DFT results

- U2SbN2 [No. 139]: r2SCAN states at the Fermi level per eV per atom of its element (U 6d) 0.096, states at the Fermi level per eV per atom of its element (U 5f) 0.98, states at the Fermi level per eV per atom of its element (Sb 5s) 0.004, states at the Fermi level per eV per atom of its element (Sb 5p) 0.13, states at the Fermi level per eV per atom of its element (N 2p) 0.019
- KIF6 [R-3]: r2SCAN shifted to the HSE06 gap refractive index at long wavelengths 1.68, electronic permittivity 2.81, refractive index at 589 nm 1.72, birefringence at long wavelengths 0.024, birefringence at 589 nm 0.019, Abbe number 25
- Ba3ZnAl4 [No. 59]: r2SCAN permittivity at 633 nm (ε1) 2.5, permittivity at 633 nm (ε2) 19
- La2Sn5 [No. 65]: r2SCAN states at Fermi level with spin-orbit coupling 0.36 per eV per atom
- CaPd3 [No. 166]: r2SCAN electrons per atom (filled shells, Pd 4d) 9.4, band centre from the Fermi level (filled shells, Pd 4d) -2.59 eV
- TeS [No. 1]: r2SCAN+rVV10 shifted to the HSE06 gap computed onset above band gap 0.35 eV, onset of direct absorption at 10 per μm 2.14 eV, direct absorption at 589 nm 8.3 per μm, efficiency of an ideal solar cell 0.5 μm thick by direct absorption 20.2 %
- Ca3MgGa [No. 63]: r2SCAN energy of formation -0.23 eV/atom
- Cs2YPuS4 [No. 10]: r2SCAN+rVV10 site moments (Pu) 4.73 μB
- SnV2O6 [No. 12]: r2SCAN log moment slope with log volume 0.59, hydrostatic bulk modulus 180 GPa
- Cs3La3PuO8 [R-3m]: HSE06 computed least direct gap 3.17 eV
- SrZrV2O8 [No. 164]: HSE06 computed least direct gap 4.56 eV, computed band gap with spin-orbit coupling 4.54 eV
- La6SbAs3Te2 [C2/m]: r2SCAN+rVV10 electrons per atom (filled shells, La 5d) 2.0, electrons per atom (filled shells, La 4f) 0.2, band centre from the Fermi level (filled shells, La 4f) -2.13 eV, electrons per atom (filled shells, Sb 5s) 1.5, band centre from the Fermi level (filled shells, Sb 5s) -8.97 eV, electrons per atom (filled shells, Sb 5p) 3.7
- Ba5Gd8Zn4O21 [I4/m]: r2SCAN electron mass (in the ab plane) 8.0 m_e, electron mass (along c) 1.3 m_e
- BaPb2MnBr8 [P2/m]: r2SCAN+U+rVV10 energy of formation -1.40 eV/atom
- MgCdPtO4 [No. 74]: r2SCAN energy of formation -1.53 eV/atom
- Mn2V3Sb(PO4)6 [P1]: r2SCAN+U elastic constant (C45) 0.7 GPa, elastic constant (C46) 10.5 GPa, elastic constant (C56) -0.3 GPa